N on O's site near the interface of amorphous SiO2 on amorphous InGaZnO4, 1.3 Å into the amorphous SiO2 from interface 1 | r²SCAN (remark: one site in one model; the same calculation in HSE06 missed its lab check) | thermodynamic transition level ε(0/-1) relative to the valence band maximum of amorphous InGaZnO₄: 1.09 eV
HCO adsorbed on Ir(111) precovered with 1.2 (EtCp) per nm², 1.61 nm² cell | rev-vdW-DF2 (remark: this method missed its lab check on clean surfaces; the clean surface's cell may differ in width) | change in adsorbate binding energy from the clean surface (positive = weakened, negative = strengthened): 0.05 eV
amorphous SiO2 with 4.1 OH per nm², reaction O-H* + O-GeH3* → (O)2GeH2* + H2 (later ligand exchange; following O-H* + Ge2H6 → O-GeH3* + GeH4; the grafted Ge is bonded to one O of the surface; GeH3 = germyl), 1.45 nm² cell | transition-state theory on RPBE//r2SCAN+rVV10 (remark: r2SCAN+rVV10 missed its lab check on barriers; may be largely strain; one patch of a glass that a learned potential made) | log10 of the rate constant in s⁻¹ at 100 °C: -15.1 | log10 of the rate constant in s⁻¹ at 200 °C: -9.4 | log10 of the rate constant in s⁻¹ at 300 °C: -5.8 | log10 of the rate constant in s⁻¹ at 400 °C: -3.2
Si on C's site near the interface of Al2O3 on 4H-SiC(0001), 0.5 Å into the 4H-SiC from interface 2, the C face, (000-1), of 4H-SiC against Al2O3, at a site bonded to 1 O + 3 Si | r²SCAN (remark: one site in one model; shallow levels aren't counted; involves a charge that breaks a bond of the interface's own) | stable charge state q at E_F = E_V (4H-SiC): 1 e | equilibrium defect charge with E_F aligned to the bottom of the conduction band of 4H-SiC: -2 e
amorphous In-Ga-O with In:Ga = 2:1, Ga atom (neighbours O at 1.84, 1.86, 1.87 and 2.18 Å; H at 2.05 Å; nearest metal Ga at 2.89 Å; 1.92 Å from the defect) at an O vacancy holding one H (charge 0; as H on metal; the missing O was bonded to 2 In and 2 Ga; nearest metals Ga at 1.9 Å, Ga at 2.1 Å, In at 2.2 Å, In at 2.6 Å and Ga at 3.4 Å) | LAK on r2SCAN geometries (remark: a learned potential made the glass; the structure isn't a minimum in HSE06; it may ionize in a larger cell; this form is never the stable one in HSE06) | site-projected s spin magnetisation (PAW sphere): 0.014 electrons | on-site p spin magnetisation within the PAW radius: 0.016 electrons | spin-up minus spin-down d occupation in the atom's PAW sphere: 0.009 electrons
Ge on Ga's site with added H near the interface of Al2O3 on GaN(0001), 3.5 Å into the GaN from interface 1, the Ga face, (0001), of GaN against Al2O3 | TASK (remark: one site in one model; shallow levels aren't counted; the passivant doesn't stay bonded at the defect; its depth differs with its charge) | stable defect charge at E_F − E_V = 0, with E_V that of GaN: 2 e | stable charge state at the CBM of GaN: 0.00 e
gas-phase protolysis of SiI(CH₃)₂(N(CH₃)₂) with HI to SiI₂(CH₃)(N(CH₃)₂) + CH₄ | transition-state theory with Eckart tunneling on ωB97M-V//ωB97X-D3(BJ) (remark: this method missed its lab check on rates) | log₁₀ reaction probability per collision (100 °C, high-pressure limit): -27.8 | log₁₀ reaction probability per collision (200 °C, high-pressure limit): -22.9 | log₁₀ reaction probability per collision (300 °C, high-pressure limit): -19.7 | log₁₀ reaction probability per collision (400 °C, high-pressure limit): -17.4
low-density amorphous InGaZnO₄ (5.24 g/cm³), O atom (neighbours Zn at 1.92 Å (which has 4 O), In at 2.07 Å (4 O), In at 2.12 Å (4 O); 1.87 Å from the defect) at an O vacancy (charge +2; the missing O was bonded to 1 In, 1 Ga and 1 Zn; nearest metals Zn at 1.8 Å, In at 2.3 Å, Ga at 2.5 Å, Ga at 3.5 Å and In at 4.0 Å), 1 eV smearing, energy calibration from the experimental ZnO peak position | r2SCAN with a full core hole (remark: not checked against measurements; a learned potential made the glass; includes a lasting rearrangement of the glass) | σ_peak (O K-edge absorption, 1st of 3 peaks): 1.13 Mb | cross section at the 2nd of 3 maxima in the O K-edge NEXAFS: 0.80 Mb | O K-edge absorption cross section at the 3rd of 3 peaks: 0.47 Mb
clean AlN(101̄0) surface, C atom (in C2H5; bonded to 2 H and C, and to Al of the surface) of the adsorbed product of the step ZnEt2 → ZnEt* + Et*, adsorbed at a surface density of 1.08 × 10¹⁴ per cm² | HSE06 ΔSCF on r2SCAN+rVV10 geometries (remark: its lab check passed, but had no case like this; the product may have lower forms) | C 1s core-level binding energy (CLBE, from the surface's pre-adsorption vacuum level, aligned to one measured peak): 288.34 eV
ZnO(101̄0) (wurtzite, clean surface), surface Zn atom (bonded to 3 O, and to C of the adsorbate; 0.3 Å above the adsorbate-free surface's top heavy atom; one of 2 alike) beside the adsorbed product of the step AlMe2* → AlMe* + Me* (earlier: AlMe3 monomer dissociates at its bond to Me), adsorbed at a surface density of 0.75 × 10¹⁴ per cm² | HSE06 ΔSCF on r2SCAN+rVV10 geometries (remark: its lab check passed, but had no case like this; the product may have lower forms) | Zn 2p3/2 binding energy shift relative to the substrate peak: -0.08 eV
protolytic ligand substitution of ReCl₅(g) with (CH₃)₂NNH₂(g) that produces Re(CH₃N(CH₃)NH)Cl₄(g) and releases HCl(g) | ωB97X-D3(BJ) | ΔS_rxn at 298 K and 1 bar: -30.9 J/(mol K) | zero-point vibrational energy contribution to the heat of reaction: -8.4 kJ mol⁻¹
H-passivated Si(111), reaction Cl(g) + H* → HCl(g) (abstraction by a radical) at a surface Si atom, periodic cell with a 1.15 nm² cross section | transition-state theory on HSE06-D3(BJ)//r2SCAN+rVV10 with a ωB97M-V cluster correction (remark: r2SCAN+rVV10 missed its lab check on barriers; a lower path may exist; a state is metallic, and so sensitive to the k-mesh; its electronic state is in doubt; other bonds change too; the surface has already gained unpaired spins) | base-10 logarithm of the forward reaction rate constant (s⁻¹) from the adsorbed complex at 400 °C: 6.3 | base-10 logarithm of the forward reaction rate constant (s⁻¹) from the adsorbed complex at 600 °C: 8.0 | base-10 logarithm of the forward reaction rate constant (s⁻¹) from the adsorbed complex at 800 °C: 9.1 | base-10 logarithm of the forward reaction rate constant (s⁻¹) from the adsorbed complex at 1000 °C: 9.8
adsorbate-free GaN(101̄0), reaction NH2N(CH3)2(g) → NH2* + N(CH3)2* (dissociative adsorption; NH2 goes to the N atom and N(CH3)2 to the Ga atom) at two top atoms that face each other across a trough (bare Ga and bare N), 1.32 nm² slab cell | r2SCAN+rVV10 | Bader charge of the reacting Ga atom at the transition state: 1.72 e
hydroxylated m-HfO₂(1̄11) with 2.3 terminal and 2.3 bridging OH groups per nm², band of the torsion of OH bonded to Hf (one mode per cell) at the reacting site before the step O-H* + Ru(EtCp)(dmpd) → O-Ru(EtCp)* + Hdmpd (dmpd = 2,4-dimethylpentadienyl), lateral cell size 1.3 nm² | GGA-PBEsol (remark: such values missed their lab check in r2SCAN+rVV10) | band position (harmonic approximation): 537 cm^-1
surface step Si₃H₈(ads) → SiH₃SiH₂(ads) + SiH₃(ads) on Ni/Si-terminated NiSi(111) with a preadsorbed Cp coverage of 1.9 nm⁻², simulation cell of 1.54 nm² in the surface plane | r2SCAN+rVV10//rev-vdW-DF2 (remark: the same calculation in rev-vdW-DF2 missed its lab check on clean surfaces' barriers; the clean surface's cell may differ in width) | coverage-induced shift of the transition-state energy from its clean-surface value, both relative to the gas phase: 0.33 eV
a parallel bilayer of GaS sliding from AbbA BccB to AbbA CaaC stacking, at -4% biaxial strain, sites lettered from the bottom, anions in capitals | optB86b-vdW (remark: not checked against measurements) | shear domain wall energy (Frenkel-Kontorova model): 0.674 eV/nm | Frenkel-Kontorova tensile soliton energy: 1.135 eV/nm | tensile DW width (FK model): 8.14 nm
amorphous InGaZnO_x (In/Ga/Zn molar ratio 2/1/3), In atom (neighbours O at 2.07, 2.14, 2.14, 2.20, 2.23 and 2.62 Å; nearest metal Zn at 2.86 Å; 2.53 Å from the defect) at interstitial H (charge +1; as a hydroxyl; nearest metals Zn at 2.4 Å, In at 2.5 Å, Zn at 2.7 Å, In at 2.7 Å and Ga at 3.0 Å) | r2SCAN ΔSCF (remark: not checked against measurements; a learned potential made the glass; includes a lasting rearrangement of the glass; without the cell's charged background, about 0.2 eV higher per unit of positive charge) | E_B(In 3d) − ⟨E_B(In 3d, defect-free film)⟩: 0.26 eV
amorphous Ga-Zn-O with Ga:Zn = 1:5, O atom (bonded to 4 Zn at 1.95 to 2.03 Å) (the lower in coupling of 2 such), pristine structure from quench run 7 | r²SCAN (remark: such values missed their lab check; a learned potential made the glass) | ¹⁷O quadrupolar coupling constant C_Q: -1.64 MHz | asymmetry parameter η of the electric field gradient tensor: 0.76
adsorbate-free Mo(110), reaction Ti(NMe2)3* → Ti(NMe2)2* + NMe2* (further dissociation; following Ti(NMe2)4 → Ti(NMe2)3* + NMe2*; the grafted Ti is bonded to four Mo of the surface), 1.12 nm² slab cell | RPBE//r2SCAN+rVV10 (remark: not checked against measurements) | reaction energy: 0.40 eV
amorphous InGaZnO_x (In/Ga/Zn molar ratio 3/2/1), O atom (bonded to 3 In; 3.70 Å from the defect) at an O vacancy (charge 0; the missing O was bonded to 1 In, 2 Ga and 1 Zn; nearest metals Ga at 1.8 Å, In at 1.8 Å, Zn at 2.5 Å, Ga at 2.5 Å and Ga at 3.5 Å) | r²SCAN (remark: not checked against measurements; a learned potential made the glass; with the core hole its sign may differ) | initial-state O 1s core-level shift (CLS) from the mean O binding energy in the defect-free film: -0.12 eV | O 1s binding energy shift in the initial-state approximation, relative to the same atom without the defect: -0.18 eV
MgO, Al_Mg-Ti_Mg complex, charge +1, spin 1, about C2v symmetry, nucleus: Mg with 6 O at 2.09 to 2.30 Å, 2.98 Å from the atom with the most spin, mean of 2 alike | DD-PBE0 on HSE06 geometries | ²⁵Mg quadrupolar coupling constant C_Q: 6.02 MHz | net spin within the atom's Voronoi cell: 0.010 electrons
(111) face of bare rhodium, ordered monolayer of the thiol C10H5F17S (R-SH → RS* + ½ H2, R = 1H,1H,2H,2H-perfluorodecyl) | rev-vdW-DF2 (remark: not checked against measurements; a small difference, which magnifies errors) | energy change per molecule added on taking the packing density from 2.30 to 2.68 per nm² (negative if energy is released): -3.2 eV | energy change per molecule added on taking the packing density from 2.68 to 3.22 per nm² (negative if energy is released): -2.6 eV
amorphous InGaZnO_x (In/Ga/Zn molar ratio 1/3/6), O atom (bonded to 1 Ga and 2 Zn; 3.12 Å from the defect) at an O vacancy with one H 2.9 Å away (charge -1; as H on metal; the missing O was bonded to 1 Ga and 3 Zn; the metals nearest to the vacant site are Zn at 1.7 Å, Ga at 1.7 Å, Zn at 1.7 Å, Zn at 2.6 Å and Zn at 2.9 Å) | r²SCAN (remark: such values missed their lab check; a learned potential made the glass; metals trap two of the electrons, and in HSE06 such forms are almost never as stable as charge +1) | ¹⁷O quadrupolar coupling constant C_Q: 4.56 MHz | asymmetry parameter η of the electric field gradient tensor: 0.59
Al(CH3CH(CH2)CH3)Cp adsorbed on Al/Cu-terminated θ-CuAl2(101) | r2SCAN+rVV10//rev-vdW-DF2 (remark: the same calculation in rev-vdW-DF2 missed its lab check) | formation energy relative to Al(s), CH₄(g) and H₂(g): 8.15 eV